DFT results

- Cs4LiAgBi2 in Amm2, 2 + 2 superlattice: DFT-PBE mass per unit volume 4.765 g/cc, nearest-neighbor distance averaged over all atoms 3.396 Å, lattice parameter a 14.00 Å, unit-cell parameter b 11.95 Å, lattice constant c 8.866 Å, average bond length from Ag to its 2 closest atoms 2.814 Å